Simulation summary

Within PBEsol on HSE06 geometries, Cr substituting for Ti (Cr_Ti) in rutile (titanium(IV) oxide) (charge -1, spin 3/2, about D2h symmetry) is found to have a total spin-up minus spin-down population of the Cr atoms of 2.63 electrons, a total spin-up minus spin-down population of the O atoms of 0.13 electrons and a total spin-up minus spin-down population of the Ti atoms of 0.24 electrons.